First-principles data

Task: estimate the vdW-DF-C09 result for SnPbGe5Se5Te2 (space group Imm2) (remark: doubtful: it includes the strain energy of another functional's geometry).
Answer: Sn2Ge5Se5Te2–Pb2Ge5Se5Te2 mixing energy (Imm2 endmembers as reference) 1.766 meV atom⁻¹